GGA-PBEsol gives a (0001) thin film of Rh2Sc3 (about 11 Å thick) a WF of 2.84 eV.

HSE12 gives a sheet of CrSCl (space group Pmmn) (2 layers) a net magnetization of 1.00 Bohr magnetons per atom.

r²SCAN gives a neutral Si interstitial in Hf4SiN3 (space group P63/mmc) (48-atom cell, from the pure elements) (remark: doubtful) a formation enthalpy of 1.06 eV.

PET-OMAD-S (machine-learned potential) predicts that BiKSeTe (space group R3m) (remark: without LO-TO splitting) has a top zone-centre optical mode of 143 cm⁻¹.

r²SCAN+rVV10 predicts that the (010) anticotunnite Li2O surface (7.7 Å film) has an EA of 1.11 eV.

r²SCAN predicts that a neutral N interstitial in CaAu2Zn5 (space group Immm) (24-atom cell) (remark: doubtful) has a density of states within about 0.4 eV of the Fermi energy of 0.343 states/eV per atom.

DD-RSH-CAM gives a neutral iridium vacancy (site 1 of 2) in IrSc3O6 (space group R-3) (40-atom cell) a theoretical energy separation between the highest filled and lowest empty states of 2.668 eV, a net spin magnetic moment per cell of 1 Bohr magnetons and a maximum local spin moment of 0.808 Bohr magnetons.

HSE gives a neutral gallium vacancy (site 3 of 3) in Al3Ga3P4As2 (space group Cm) (36-atom cell, from the pure elements) (remark: doubtful: it includes the strain energy of another functional's geometry) a formation enthalpy of 4.78 eV.

HSE gives the (010) In2ZnPdPt2Hf3 surface (space group Amm2) (19.3 Å film) a theoretical band gap of 0.00 eV.

SevenNet-l3i5 (machine-learned potential) gives gold incorporated on the copper sublattice (site 1 of 2) in Cu4Ag3 (space group R3) (1 in 16) an energy of substitution of -0.21 eV.

HSE12 predicts that the (001) MgH2OCl2 surface (space group Pnma) (5.6 Å film) has an EA of 1.36 eV.

PBEsol+DMFT gives the (110) GaIrFeHf surface (space group F-43m) (4.3 Å film) a maximum long-time d-shell magnetic moment in the paramagnetic phase of 1.564 Bohr magnetons, a highest instantaneous on-site magnetic moment of the d electrons of 2.215 Bohr magnetons and a mass enhancement factor of 2.822.

GGA-PBEsol predicts that the (001) CoHfGe surface (space group Pnma) (3.6 Å film) has a WF of 3.78 eV.

r²SCAN predicts that InGa6As6Sb (space group Cm) has a lattice constant a of 7.102 Å, a lattice constant b of 4.100 Å and a unit cell dimension c of 23.61 Å.

HSE gives a neutral zirconium vacancy (next to 2 Ge and 2 Si) in Zr3GeSi (space group C2/m) (30-atom cell) a density of states within about 0.4 eV of the Fermi energy of 0.546 states/eV per atom.

HISS predicts that Te substituting for I in a sheet of LaPtI (1 in 8) (remark: doubtful) has an IP of 4.88 eV.

LDA predicts that Li2PdZnO4 (space group P2/m) has an effective mass of electrons of 1.41 m_0.

HSE predicts that bismuth incorporated on the arsenic sublattice (next to 3 Ag) in CuAgSr2As2 (space group P-6m2) (1 in 24) has a theoretical max. energy gap near E_F of 0.522 eV and a theoretical energy separation between the highest filled and lowest empty states of 0.522 eV.

r²SCAN+rVV10 gives a neutral nitrogen vacancy (site 2 of 8) in ordered In0.125Ga0.5Al0.375N (space group Cm) (32-atom cell, from the pure elements) (remark: doubtful: it includes the strain energy of another functional's geometry) a formation enthalpy of 5.70 eV.

MACE-MPA-0 (machine-learned potential) predicts that a neutral sulfur vacancy (next to 1 Sn and 2 Ta) in Sn2TaS4Se2 (space group C2/m) (27-atom cell, from the pure elements) (remark: doubtful: it includes the strain energy of another functional's geometry) has a formation enthalpy of 1.64 eV.

PET-OMat-S (machine-learned potential) gives Hf6P3SeS5 (space group Cm) (remark: doubtful: it includes the strain energy of another functional's geometry) a mixing energy relative to Hf2PSe2 and Hf2PS2 in the R-3m structure of 0.109 meV/atom.

PET-MAD-S 1.6 (machine-learned potential) gives Fr2HCl (space group R-3m) a G_Hill of 6.50 GPa, an isotropic Young's modulus in the Voigt–Reuss–Hill (VRH) scheme of 16.51 GPa, a second-order elastic constant C11 of 20.62 GPa, a second-order elastic constant C12 of 7.65 GPa, a second-order elastic constant C13 of 7.22 GPa and a second-order elastic constant C33 of 22.90 GPa.

GGA-PBEsol gives a neutral native titanium interstitial in Ga3Ti10As3 (space group P-62m) (48-atom cell) a density of states within about 0.4 eV of the Fermi energy of 0.777 states/eV per atom.

r²SCAN predicts that the (110) CuNiHfMg surface (space group F-43m) (8.8 Å film) has a mean NN distance of 2.575 Å, a distance between the top and bottom atomic planes of the slab of 6.879 Å and a smallest interatomic separation of 2.510 Å.

r²SCAN+rVV10 gives a neutral iron vacancy in Fe2SrBa3O9 (space group P-3m1) (45-atom cell, from the pure elements) (remark: not the ground state) a formation enthalpy of 9.45 eV.

rVV10 predicts that a sheet of Sn3S4Se2 (space group R3) (3 layers) (remark: doubtful) has an IP of 6.15 eV.

HSE gives Bi substituting for Sn in FrSnTe3 (space group P-1) (1 in 6) (remark: doubtful: it includes the strain energy of another functional's geometry) an energy of substitution of 1.03 eV.

TASK predicts that nickel incorporated on the cobalt sublattice in GaCoCr2O6 (space group R3) (14.3% Ni) (remark: doubtful: the moment doesn't fit the electron count, so bands are partly filled on this k-mesh) has a net spin magnetic moment per cell of 66.75 Bohr magnetons and a maximum local spin moment of 3.162 Bohr magnetons.

HSE predicts that the (001) NbNa3Se4 surface (space group I-43m) (18.4 Å film) has a mean NN distance of 2.641 Å, a distance between the top and bottom atomic planes of the slab of 17.87 Å and a smallest interatomic separation of 2.389 Å.

r²SCAN gives vanadium incorporated on the palladium sublattice in pyrite-type PdN2 (1 in 16) (remark: doubtful: the moment doesn't fit the electron count, so bands are partly filled on this k-mesh) a net spin magnetic moment per cell of 2.482 Bohr magnetons and a maximum local spin moment of 2.030 Bohr magnetons.

r²SCAN predicts that the (111) surface of VRh3 (space group Pm-3m) (6.5 Å film) has a theoretical band gap of 0.00 eV.

GGA-PBEsol gives a (0001) thin film of In2AgNi2 (about 10 Å thick (on the ordered crystal's own axes), with Al for the outermost In) a density of states within about 0.2 eV of the Fermi energy of 0.618 states/eV per atom.